Within MACE-MPA-0 (machine-learned potential), an Oᵢ× center in RbCsHOCl in Cm (30-atom cell, chemical potentials of the pure elements) (remark: doubtful) is found to have a formation energy of 0.44 eV.
A Zr_Cu× center (next to 1 Cu, 2 S, 2 Te and 2 Zr) in ZrCu₂STe₂ in P1̄ (24-atom cell, chemical potentials of the pure elements) was studied in r2SCAN, where its formation energy equals -0.18 eV.
A Va_Pt× center (next to 5 Sb and 1 Sn) in platinum tin antimonide (Pt₂SnSb₃) in Pm (24-atom cell, chemical potentials of the pure elements) was studied in PET-MAD-S 1.6 (machine-learned potential), where its formation energy equals 3.36 eV.
A P_As× center (next to 1 Ga and 3 In) in ordered In₀.₅Ga₀.₅P₀.₇₅As₀.₂₅ in Pm (32-atom cell, chemical potentials of the pure elements) was studied in SevenNet-0 (machine-learned potential), where its formation energy equals -0.06 eV.